{"formula": "HfRhSi", "case": "thin film exposing the (100) face, approximately 13 Å thick", "xc": "HISS", "computed energy band gap [eV]": 0.00}
{"formula": "As2Sc7Te2", "sg": "Imm2, No. 44", "case": "neutral V_Te center (8-fold site), 33-atom cell, μi = μi(pure element)", "xc": "r2SCAN+SOC", "remark": "doubtful: it includes the strain energy of another functional's geometry", "formation enthalpy [eV]": 3.95}
{"formula": "InNi4Tm", "sg": "F-43m, No. 216", "case": "neutral V_Tm center, cell size N_atoms = 24", "xc": "HSE06", "degree of spin polarisation around EF [%]": -58.67, "largest local magnetic moment (spin contribution) [μB]": 1.353}
{"formula": "Co2GaGe", "sg": "Fm-3m, No. 225", "case": "neutral V_Ge center, cell size N_atoms = 32", "xc": "LDA", "density of states within about 0.4 eV of the Fermi energy [states/eV per atom]": 0.659, "degree of spin polarisation around EF [%]": 11.96, "largest local magnetic moment (spin contribution) [μB]": 0.385}